We ran LAK on MgSO4 [Cmcm, orthorhombic] (-0.5% biaxial strain in the (001) plane) (remark: doubtful) and found that its directionally averaged hole effective mass (harmonic mean) is 2.081 m_0.